{"formula": "In dangling bond (backed by two As and one O) with Si in place of the In near the interface of HfO2 on In-terminated InAs(001)", "case": "InAs side, 0.2 Å from interface 1, i.e. the upper (001) face of InAs with cation termination meeting HfO2", "xc": "HSE", "remark": "one site in one model; one charge is only metastable; a nearby site is lower; a lower state of another sort isn't counted; its depth differs with its charge; this method missed its lab check", "Et − Ev (+2/+1), InAs [eV]": -0.69}